compound	space group	method	real permittivity ε′ at 633 nm	Im(ε) at 633 nm
Ga$_{8}$Ag$_{2}$Pd	C2/m, #12	r²SCAN	-24	34
TiNb2AlB8	P6/mmm	r²SCAN	-1.6	24
Co$_{9}$WNb$_{2}$	P4/mmm, #123	r²SCAN	12	54
ScTe$_{2}$	Cmcm, #63	r²SCAN+rVV10	10	12
Ga$_{4}$Rh$_{5}$Sr$_{2}$	Fmmm, #69	r²SCAN	-2.9	12
SnGa$_{4}$In$_{3}$Ba$_{2}$	P-4m2, #115	r²SCAN	-1.2	25
Pd3PtB	Imma	r²SCAN	-8.7	17
Co$_{4}$MgGe$_{6}$	I-42m, #121	r²SCAN	14	16
Sn$_{4}$NiCa	Cmcm, #63	r²SCAN	-7.3	26
Ga$_{2}$Sr$_{2}$Si	C2/m, #12	r²SCAN	5.5	16
Ba3Ag4Au4	Immm	r²SCAN	-5.7	9.0
InPtSb	F-43m, #216	r²SCAN	7.9	15
La$_{3}$SrO$_{4}$Se$_{3}$	Amm2, #38	r²SCAN	0.25	2.4
Al$_{5}$RuHf	P4/mmm, #123	r²SCAN	2.4	23
CsPbC$_{2}$O$_{6}$	C2/c, #15	r²SCAN	3.0	0.71
Ir$_{2}$Nb$_{3}$Ti$_{3}$	R32, #155	r²SCAN	-5.8	35